Simulation summary

According to r2SCAN+rVV10 with HSE06 band edges, 1L α-In2Se3 (octahedral indium down) contacted by platinum(100) (remark: the sheet didn't stay whole; this method failed a lab check: a barrier's change between two contacts, against spectra) has an electron barrier of 0.239 eV and a hole barrier of 1.299 eV. At the r2SCAN+rVV10 with HSE06 band edges level, cubic vanadium(100) on tetragonal Cu2HgSiTe4(001) (remark: this method failed a lab check: a barrier's change between two metals on one substrate) shows an electron barrier of 0.59 eV and a hole barrier of 0.10 eV. At the r2SCAN with hybrid band edges level, a-MgO0.86N0.1 in contact with SiGe (remark: a learned potential made the glass; this method failed its lab check) shows an electron barrier of 1.463 eV and a hole barrier of 1.841 eV. At the r2SCAN with HSE06 band edges level, the silicon(110)/iridium oxide interface (remark: this method failed its lab check) shows an electron barrier of 0.36 eV and a hole barrier of 0.76 eV.